DFT results

At the HISS level, La6IrSn2 (space group P-62m, #189) shows a theoretical E_gap of 0.0 eV.
According to optB88-vdW, SrMgCu2Ga2 (space group C2/m, #12) has an electronic density of states near the Fermi level (within about 0.4 eV) of 0.387 states/eV per atom.